Simulation summary

According to ωB97M-V//r2SCAN+rVV10, the reaction triazole → C2H2N3* + H* (by N-H scission; triazole = 1,2,4-triazole) on amorphous HfO₂ surface with an OH density of 6.7 nm⁻² (1.19 nm² cell) (remark: r2SCAN+rVV10 missed its lab check on barriers; one patch of a glass that a learned potential made) has an activation barrier from the adsorbed state of 0.51 eV and an apparent barrier (transition state vs. separated reactants) of -1.08 eV.
At the HSE06-D3(BJ)//r2SCAN+rVV10 with a CCSD(T) cluster correction level, the etch step (*Si)SiI3 → *SiI + SiI2(g) (SiI2 leaving) on Si(111), with one H on each top Si atom (1.15 nm² cell) (remark: r2SCAN+rVV10 missed its lab check on barriers) shows a kinetic barrier of 1.63 eV and a ΔE_overall (maximum of later-state minus earlier-state energy, incl. desorption) of 1.69 eV.
At the RPBE//r2SCAN+rVV10 level, the reaction MeOH → OMe* + H* (dissociative adsorption) on bare α-quartz SiO2(0001), closed by siloxane bridges (1.44 nm² cell) (remark: r2SCAN+rVV10 missed its lab check on barriers; a higher saddle may lie on the way; may be largely strain; the saddle covers only part of the step; the saddle may be that of another motion) shows an activation energy from the adsorbed state of 2.16 eV and a ΔE‡ relative to separated reactants of 2.23 eV.
According to r2SCAN+rVV10, the reaction NH2* + benzaldehyde → N=C7H6* + H2O on amorphous Si3N4 with 4.3 NH2 and 4.3 NH per nm² (1.16 nm² cell) (remark: this method missed its lab check on barriers; its edge-sharing tetrahedra may be unusually reactive; one patch of a glass that a learned potential made; the saddle may be that of another motion; the slab has a lower form) has an activation barrier from the adsorbed state of 1.62 eV and an apparent barrier (transition state vs. separated reactants) of 0.79 eV.
At the r2SCAN+rVV10 level, the reaction SiCl4(g) → SiCl3* + Cl* (dissociative adsorption) at neighbouring atoms of two dimers in one row (bare Ge and bare Ge) on otherwise H-covered Si(001)-2×1 (2.36 nm² cell) (remark: this method missed its lab check on barriers; a barrierless path may exist) shows an activation energy from the adsorbed state of 0.39 eV, an apparent activation energy (TS relative to the separated reactants) of 0.04 eV, an Ea,rev of 2.00 eV and an Ea,overall (largest energy increase from any state to a later one) of 0.39 eV.
According to optB88-vdW//r2SCAN+rVV10, the reaction C4H9S* → C4H8 + SH* at a full inhibitor layer of butanethiol (bound by BuSH → C4H9S* + ½ H2; 5.6 per nm²) on clean TiN (100) facet (1.78 nm² cell) (remark: r2SCAN+rVV10 missed its lab check on layers' densities and losses) has an activation energy (E_act) of 2.65 eV, a maximum barrier from a local minimum on the reaction path of 2.71 eV, a reaction energy to the adsorbed products of 0.65 eV, a ΔE_rxn to the separated products of 1.16 eV and an energy of desorption of the volatile product of 0.51 eV.
According to HSE06-D3(BJ)//r2SCAN+rVV10, the reaction Cl* + H* → HCl(g) (recombinative desorption) at the two atoms of one dimer (Ge-Cl and Ge-H) on otherwise H-covered Ge(001)-(2×1) with an in-plane strain of −1.5% (2.48 nm² cell) (remark: r2SCAN+rVV10 missed its lab check on barriers) has a forward reaction barrier, Ea,fwd of 1.77 eV, a reverse activation energy from the adsorbed products of 0.03 eV and a ΔE‡_overall, largest rise from any state to a subsequent one, desorption step included of 2.08 eV.
At the ωB97M-V//r2SCAN+rVV10 level, the reaction Mo(NtBu)2(NMe2)* + H2 → MoH(NtBu)2* + HNMe2 on amorphous Al₂O₃ slab with a surface OH density of 7.2 nm⁻² after a single ligand exchange between (NtBu)2(NMe2)2Mo and O-H* giving O-Mo(NtBu)2(NMe2)* and Me2NH (2.22 nm² cell) (remark: not checked against measurements; one patch of a glass that a learned potential made; the precursor's own reaction is doubtful; the slab has a lower form) shows an activation barrier from the adsorbed state of 1.52 eV, an apparent barrier (transition state vs. separated reactants) of 1.43 eV, an E(adsorbed products) − E(separated reactants) of -0.01 eV, a reaction energy between isolated reactants and isolated products of 1.29 eV and an energy of desorption of the volatile product of 1.30 eV.